DFT results

thermal ALD of NbSi2 on Si-terminated NbSi2(10-12) from Nb(CH3)3Cl2, then Si3H8 (doses: 10 Pa for 2 s then 100 Pa for 10 s, with 5 s purges) was studied in a mean-field microkinetic model on rev-vdW-DF2 (worse than guessing on published processes) (remark: this model missed its lab check; the model has no sink for the precursor's carbon, so any that stays limits growth; some by-products' volatility is assumed; saturation is unsure, as dense layers rebuild the surface; no growth of NbSi2, with solid C favoured; that may be false, as this functional puts deposition too far uphill; not yet steady), where its net GPC (Nb, 400 °C) equals 0.00 atoms/nm² and its net GPC (Si, 400 °C) equals 0.00 atoms/nm².